{"compound": "ordered ZrS0.5Se0.5Te", "space_group": "P3m1, trigonal", "system": "at 1 GPa", "method": "rVV10", "density of electronic states g(E) within roughly 0.2 eV on either side of the Fermi level [states/eV per atom]": 0.249}
{"compound": "ZnSnBi2", "space_group": "I-42d, tetragonal", "method": "v2-sregTM", "density of electronic states g(E) within roughly 0.2 eV on either side of the Fermi level [states/eV per atom]": 0.076}